* dissociation of adsorbed CoH(PF3)4 into adsorbed Co(PF3)4 and H on Co/Si-terminated CoSi(100) at a preadsorbed Si coverage of 12.8 nm⁻², 1.56 nm² cell: rev-vdW-DF2 (remark: this method missed its lab check on clean surfaces' barriers; no saddle was found on the path; the clean surface's cell may differ in width; the clean surface's value is doubtful) coverage-induced shift of the proposed path's energy maximum (vs. clean surface, gas-phase reference) 0.17 eV